First-principles data

Task: estimate the ωB97M-V without VV10//ωB97X-D3(BJ) result for gaseous Si(OH)2(OMe) (name: dihydroxo(methoxo)silicon).
Answer: molecular dipole moment 1.14 D

Task: estimate the scalar-relativistic r2SCAN result for the isolated neutral F–Rb diatomic system (lowest electronic state found, positive if the Rb end is positive).
Answer: dipole moment at R = 0.15 Å 0.55 D, dipole moment at R = 0.2 Å 0.34 D, dipole moment at R = 0.25 Å -0.46 D, dipole moment at R = 0.3 Å -0.10 D, dipole moment at R = 0.35 Å 1.89 D and dipole moment at R = 0.4 Å 2.33 D

Task: estimate the PBE0-D3(BJ) result for gaseous Zr(nBu)Cl3.
Answer: dipole moment μ 3.09 D, energy of the highest-lying occupied molecular orbital -7.77 eV, computed HOMO-LUMO energy gap 5.58 eV, vibrational zero-point energy 325.7 kJ/mol, molar entropy under standard conditions of pressure, 298 K 475 J/(mol K) and harmonic frequency of the strongest IR band 405 cm⁻¹

Task: estimate the ωB97M-V without VV10//ωB97X-D3(BJ) result for gaseous TaO2H (name: hydridodioxotantalum).
Answer: molecular dipole moment 6.31 D

Task: estimate the scalar-relativistic r2SCAN result for the isolated neutral Nb–Cs diatomic system (lowest electronic state found, positive if the Cs end is positive).
Answer: dipole moment at R = 2.4 Å 5.78 D, dipole moment at R = 2.6 Å 5.80 D and dipole moment at R = 2.8 Å 5.99 D

Q: What does ωB97X-D3(BJ) give for gaseous Si(OH)4?
A: The molecular dipole moment is 0.01 D.

Q: What does scalar-relativistic r2SCAN give for the isolated neutral Br–Pb diatomic system (lowest electronic state found, positive if the Pb end is positive)?
A: The dipole moment at R = 1.4 Å is -2.44 D, the dipole moment at R = 1.5 Å is -2.36 D, the dipole moment at R = 1.6 Å is -2.17 D, the dipole moment at R = 1.8 Å is -1.45 D, the dipole moment at R = 2 Å is -0.42 D and the dipole moment at R = 2.2 Å is 0.78 D.

Q: What does PBE0-D3(BJ) give for gaseous BiMe2(iPr)?
A: The dipole moment μ is 0.22 D, the energy of the highest-lying occupied molecular orbital is -6.33 eV, the computed HOMO-LUMO energy gap is 6.14 eV, the vibrational zero-point energy is 431.6 kJ/mol, the molar entropy under standard conditions of pressure, 298 K is 431 J/(mol K) and the harmonic frequency of the strongest IR band is 3015 cm⁻¹.

Task: estimate the scalar-relativistic r2SCAN result for an isolated pair of neutral H and As atoms (lowest electronic state found, positive if the As end is positive).
Answer: dipole moment at R = 1.2 Å -0.67 D and dipole moment at R = 1.3 Å -0.51 D

Task: estimate the rev-vdW-DF2 result for gaseous Zn2Cl4, the dimer of ZnCl2 (from the crystal with space group Pna21, 4 formula units per primitive cell).
Answer: molecular dipole moment 0.00 D and lowest normal-mode frequency (harmonic) 25 cm⁻¹

Q: What does ωB97M-V without VV10//ωB97X-D3(BJ) give for gaseous Mo(CO)4(CNMe) (name: tetracarbonyl(methyl isocyanide)molybdenum)?
A: The molecular dipole moment is 7.32 D.

Q: What does ωB97M-V without VV10//ωB97X-D3(BJ) give for gaseous SnMe3(vinyl) (name: trimethyl(vinyl)tin)?
A: The molecular dipole moment is 0.22 D.

Task: estimate the ωB97M-V without VV10//ωB97X-D3(BJ) result for gaseous GeCl2(NH2)2 (name: diaminodichlorogermane).
Answer: molecular dipole moment 1.79 D

Q: What does ωB97X-D3(BJ) give for gaseous Pt(SiH2CH3)(CH3)2Cp?
A: The molecular dipole moment is 1.79 D.

Q: What does scalar-relativistic r2SCAN give for the isolated neutral As–I diatomic system (lowest electronic state found, positive if the I end is positive)?
A: The dipole moment at R = 1.3 Å is 1.45 D, the dipole moment at R = 1.4 Å is 1.56 D, the dipole moment at R = 1.5 Å is 1.64 D, the dipole moment at R = 1.6 Å is 1.68 D, the dipole moment at R = 1.8 Å is 1.55 D and the dipole moment at R = 2 Å is 1.15 D.

Task: estimate the ωB97M-V without VV10//ωB97X-D3(BJ) result for gaseous PbMe2 (name: dimethyllead).
Answer: molecular dipole moment 0.63 D